Calculations on Li2C2O4·10H2O [P-1] with r²SCAN+rVV10 yield a net magnetic moment μ of 0.00 μB per atom.
Calculations on the (301) face of tetragonal titanium(IV) oxide (TiO<sub>2</sub>) [I-42d, tetragonal] with r2SCAN meta-GGA yield an E<sub>surf</sub> of 1.11 J/m². Experiment gives TiO2 (rutile, P42/mnm) a mean surface energy of 2.2 J/m² (anhydrous surface).
Calculations on orthorhombic ZnNiBO<sub>4</sub> [Pnma, orthorhombic] (double counting: following, bands: pbesol, kelvin: 600) with PBEsol+DMFT at 600 K, paramagnetic yield a DMFT band gap in the paramagnetic phase of 0.5 eV, a largest long-lived local moment along one axis in paramagnetic DMFT of 1.02 Bohr magnetons and a highest DMFT-calculated instantaneous local moment along the quantization axis of 1.37 Bohr magnetons.
With r2SCAN meta-GGA, we obtain for orthorhombic MoMn<sub>4</sub>Fe<sub>3</sub> [Fmmm, orthorhombic] a formation energy per atom of 0.17 eV per atom.
Calculations on monoclinic InMoO<sub>3</sub> [P2<sub>1</sub>/c, monoclinic] with r2SCAN meta-GGA yield a net magnetic moment μ of 0.00 μB per atom.
Calculations on cubic potassium chlorate(V) (KClO<sub>3</sub>) [P-43m, cubic] with a fit to the RPA's screening (on r²SCAN's bands) yield an inverse screening length of 1.33 Å⁻¹.
Calculations on tetragonal KMn<sub>2</sub>AsTe [I4mm, tetragonal] (double counting: following, kelvin: 600) with r²SCAN+DMFT at 600 K, paramagnetic yield a DMFT bandgap E<sub>g</sub> in the PM phase of 2.0 eV, a largest long-lived local moment along one axis in paramagnetic DMFT of 4.63 Bohr magnetons and a highest DMFT-calculated instantaneous local moment along the quantization axis of 4.67 Bohr magnetons.
With r2SCAN meta-GGA, we obtain for FePt2Cr2Te4 [P3m1] (remark: the magnetic order is undecided) a net magnetic moment μ of 0.31 μB per atom.
With r2SCAN meta-GGA, we obtain for trigonal YSnRuO<sub>6</sub> [P-31c, trigonal] a shear elastic modulus of 71 GPa and a Young's modulus of 184 GPa.
With the learned potential PET-OMATPES, at its own relaxed structure and not DFT's, we obtain for triclinic AuVO<sub>4</sub> [P-1, triclinic] a MLIP-relaxed volume of 11.98 Å³/atom, a formation energy ΔE<sub>f</sub> with structures relaxed and evaluated by a machine-learned interatomic potential of -1.383 eV per atom and a MLIP energy above competing phases (MLIP-relaxed structures) of 55 meV/atom.
With r2SCAN meta-GGA, we obtain for the (100) face of cubic TiMnFe<sub>4</sub> [F-43m, cubic] an E<sub>surf</sub> of 2.37 J/m².
With DFT (PBEsol), we obtain for monoclinic strontium acetylide (SrC<sub>2</sub>) [P2, monoclinic] a formation energy per atom of 0.04 eV per atom. In the lab, SrC2 (tetragonal, I4/mmm) shows a formation enthalpy of -84.5 kJ/mol (298 K).
With r2SCAN meta-GGA, we obtain for orthorhombic ZnNbN [Pnma, orthorhombic] a net magnetic moment μ of 0.00 μB per atom.
Calculations on tetragonal Ta<sub>4</sub>FeSi [P4/mcc, tetragonal] with r2SCAN meta-GGA yield a formation energy per atom of -0.31 eV per atom.
Calculations on monoclinic RbNaCoMnSe<sub>3</sub> [C2, monoclinic] with r2SCAN meta-GGA yield a calculated direct band gap of 1.17 eV.
Calculations on orthorhombic Sr<sub>2</sub>V<sub>2</sub>O<sub>5</sub> [Ama2, orthorhombic] with r²SCAN+U yield a formation energy per atom of -2.80 eV per atom.
With r2SCAN meta-GGA, we obtain for triclinic Ga<sub>2</sub>Ge<sub>3</sub>N<sub>4</sub> [P1, triclinic] a D<sub>calc</sub> of 5.54 g/cm3 and an E<sub>compound</sub> − E<sub>competing</sub> phases of 68 meV/atom.
Calculations on monoclinic CoGaB [P2/c, monoclinic] with r2SCAN meta-GGA yield a formation energy per atom of -0.14 eV per atom.
Calculations on orthorhombic BaTa<sub>2</sub>Se<sub>2</sub>S<sub>2</sub> [Pmm2, orthorhombic] with HSE06 with spin-orbit coupling yield a calculated electronic band gap of 0.69 eV.
With r²SCAN+U, we obtain for trigonal Na<sub>2</sub>Mn<sub>3</sub>SiO<sub>6</sub> [P31m, trigonal] a shear elastic modulus of 30 GPa and a Young's modulus of 81 GPa.
Calculations on monoclinic ordered CrSn<sub>0.5</sub>Ge<sub>0.5</sub> [P2<sub>1</sub>/m, monoclinic] with r2SCAN meta-GGA yield a formation energy per atom of 0.07 eV per atom.
With r2SCAN meta-GGA, we obtain for orthorhombic Y<sub>2</sub>Cu<sub>5</sub>Bi [Pmm2, orthorhombic] (ISPIN = 1) a formation energy per atom of -0.32 eV per atom.
With r2SCAN meta-GGA, we obtain for triclinic Ba<sub>2</sub>CrN<sub>3</sub> [P-1, triclinic] a net magnetic moment μ of 0.00 μB per atom.
With r2SCAN meta-GGA, we obtain for RaRhCuH6 [P312] a D<sub>calc</sub> of 6.11 g/cm3 and a cohesive energy of 3.07 eV per atom.
With r²SCAN+rVV10, we obtain for rhombohedral MgZrAs<sub>2</sub>Se<sub>6</sub> [R3, rhombohedral] a formation energy per atom of -0.69 eV per atom.
With r²SCAN+rVV10, we obtain for orthorhombic YSn<sub>2</sub>TaN<sub>4</sub> [Pbca, orthorhombic] a formation energy per atom of -0.91 eV per atom.
Calculations on the (0001) face of hexagonal MgCr<sub>2</sub>C [P6<sub>3</sub>/mmc, hexagonal] with r2SCAN meta-GGA yield a work function φ of 3.75 eV.
With r2SCAN meta-GGA, we obtain for the (103) face of tetragonal HfMnSiH [P4/nmm, tetragonal] a work function φ of 3.82 eV.
With r²SCAN+rVV10, we obtain for orthorhombic CrNCl [Pmmn, orthorhombic] a calculated electronic band gap of 0.00 eV.
With r²SCAN+U, we obtain for the (0001) surface of Ni2FeSbO6 [R3] an E<sub>surf</sub> of 1.06 J/m².
Calculations on orthorhombic BiZn<sub>2</sub>Mn<sub>2</sub>GaTe<sub>4</sub> [Imm2, orthorhombic] with r²SCAN+rVV10 yield a D<sub>calc</sub> of 5.71 g/cm3, an E<sub>compound</sub> − E<sub>competing</sub> phases of 59 meV/atom and a cohesive energy of 2.98 eV per atom.
Calculations on Li2O2 [Immm] with r2SCAN meta-GGA yield a D<sub>calc</sub> of 2.26 g/cm3 and a cohesive energy of 3.69 eV per atom. Experiment gives Li2O2 (P63/mmc) a density of 2.31 g/cm³.